Q: What does DFT-r2SCAN give for Al substituting for Cu at the coincidence interface of Al-terminated θ-CuAl2(001) with Ti(0001) (substituting on the most open Cu site, one antisite atom per 1.08 nm², matched at 3:15 surface cells, rotated by 15°, Ti strained by 0.1% and -3.6%) (remark: not checked against measurements; an idealized interface, with no sites tried inside the Ti; the partner has distorted; the host has moments that may be an artifact; the interface was relaxed in a higher electronic state)?
A: The solute segregation energy, referenced to a substitutional site in bulk CuAl₂ (negative values favour segregation) is -0.35 eV.

Task: estimate the DFT-r2SCAN result for Ru replacing Al at the (112)[11̄0] STGB in θ-CuAl₂ (area per solute atom of 0.83 nm²) (remark: not checked against measurements; a lower, rearranged form isn't counted).
Answer: segregation energy at the most stable site, relative to a substitutional site in bulk CuAl₂ (negative = favorable segregation) -1.05 eV

Q: What does DFT-r2SCAN give for Si substituting for Al at the coincidence interface of Al-terminated θ-CuAl2(001) with O-terminated α-quartz SiO2(0001) (solute at the most compressed of the Al sites, 1.08 nm² of interface per solute, matching 3:5 surface unit cells, rotated 15°, SiO₂ at 3.5% and -0.4% strain) (remark: not checked against measurements; an idealized interface, with no sites tried inside the SiO2; the partner has distorted)?
A: The solute segregation energy, referenced to a substitutional site in bulk CuAl₂ (negative values favour segregation) is 0.05 eV.

Q: What does RPBE give for Cu substituting for Al at the metastable form of the coincidence interface of Al-terminated θ-CuAl2(001) with Ta-terminated WC-type TaN(0001) (one antisite atom per 1.08 nm², matched at 3:15 surface cells, rotated by 15°, TaN strained by 0.1% and -3.7%) (remark: not checked against measurements; an idealized interface, with no sites tried inside the TaN; the clean interface may be only metastable)?
A: The segregation energy at the most stable site, relative to a substitutional site in bulk CuAl₂ (negative = favorable segregation) is -0.21 eV.

Task: estimate the rev-vdW-DF2 result for P substituting for Cu at the coincidence interface of Al-terminated θ-CuAl2(001) with two sheets of graphene (1 solute atom/1.08 nm², supercell matching 3:20 surface cells, rotation θ = 15°, ε(graphene) = 3.5%, -0.4%) (remark: not checked against measurements; an idealized interface, with no sites tried inside the graphene; the solute relaxes over 1 Å off that site).
Answer: segregation energy at the most stable site, relative to a substitutional site in bulk CuAl₂ (negative = favorable segregation) -0.63 eV